DFT results

| Crystal | Space group | System | Theory | Calculated band-gap energy [eV] |
|---|---|---|---|---|
| HfSSe | Cm | 2D slab, 1L nanosheet | r2SCAN+D3(BJ) | 1.1 |